First-principles data

Calculations on CaFe2O(AsO4)2 [Pnma] with r2SCAN+U yield a magnetic moment of 0.00 Bohr magnetons per atom. With r²SCAN, we obtain for Fe5Ge2 [R-3m] a magnetic moment of 1.69 Bohr magnetons per atom. With r²SCAN, we obtain for Ti2W [P-3m1] a magnetic moment of 0.00 Bohr magnetons per atom. Calculations on ZrTa2N [Cmmm] with r²SCAN yield a magnetic moment of 0.00 Bohr magnetons per atom. With HSE06+D3, we obtain for MgZrN2 [I41/amd] a magnetic moment of 0.00 Bohr magnetons per atom. With r²SCAN, we obtain for Gd7GaMo12O48 [Cm] (remark: the magnetic order is undecided) a magnetic moment of 0.10 Bohr magnetons per atom. With r²SCAN, we obtain for TaMn3 [P3m1] a magnetic moment of 0.00 Bohr magnetons per atom. Calculations on Ni3O2(O2)3 [R-3] with r²SCAN yield a magnetic moment of 0.36 Bohr magnetons per atom. With r²SCAN, we obtain for HfNb7Si8O32 [I-42m] (remark: the magnetic order is undecided) a magnetic moment of 0.02 Bohr magnetons per atom. Calculations on Gd2Os3B5 [C2] with r²SCAN (remark: the magnetic order is undecided) yield a magnetic moment of 0.00 Bohr magnetons per atom. With r2SCAN+rVV10, we obtain for 3R-ZnIn2S4 a magnetic moment of 0.00 Bohr magnetons per atom. With r2SCAN+rVV10, we obtain for Zr2GeTe [R3m] a magnetic moment of 0.00 Bohr magnetons per atom. Calculations on Pr3NSe3 [Pnma] with r2SCAN+rVV10 (remark: 4f moments left out) yield a magnetic moment of 0.00 Bohr magnetons per atom. With r2SCANh, we obtain for Ca3Mo2O7 [Cmc21] a magnetic moment of 0.00 Bohr magnetons per atom. With r2SCANh, we obtain for Cu2NiSiO5 [C2/m] a magnetic moment of 0.00 Bohr magnetons per atom. With r²SCAN, we obtain for Hf2ZrGe2 [Cmmm] a magnetic moment of 0.00 Bohr magnetons per atom.